We ran r2SCAN on Ga2Al2PSb3 [C2] and found that its V/N is 26.7 Å3/atom.
We ran r2SCAN on ordered Si0.5Sn0.5 [P3m1] and found that its V/N is 27.2 Å3/atom.
When CsNa2VSe4 (cesium sodium vanadium selenide) [I-42m] is calculated with AM05, the V/N is 32.2 Å3/atom.
When naquite (iron monosilicide) (at 12 GPa) is calculated with PET-OMat-S (machine-learned potential), the V/N is 10.5 Å3/atom.